DFT results

r2SCAN on r2SCAN+rVV10 geometries predicts that a surface O atom (bonded to 2 Ga, and to Ga of the adsorbate; 0.1 Å below the adsorbate-free surface's top heavy atom) beside reacted GaEt3 (split into C4H10Ga (on O) and C2H5 (on Ga)) on bare (010) β-Ga2O3 (at a coverage of 0.73/nm²) (remark: the surface is metastable, as it has a lower form; other products may be lower) has a Q_Bader of O (ground state) of -1.30 e and a q_Bader(O) with the core hole (hole charge included) of -0.79 e.
r2SCAN on r2SCAN+rVV10 geometries predicts that an O atom (bonded to H and C, and to La of the surface; donating an H bond to O) of intact adsorbed MeOH on (0001)-oriented hexagonal La2O3 with a hydroxylated surface carrying 10.0 OH sites per nm² (at a coverage of 0.83/nm²) (remark: one of several forms of this termination; the surface is metastable, as it has a lower form; a bond of the surface opens; a little less sure, as it converged slowly) has a q_Bader(O) with the core hole (hole charge included) of -0.75 e and a Bader electrons gained by the adsorbate upon core-hole creation (overestimates the charge transfer) of 0.18.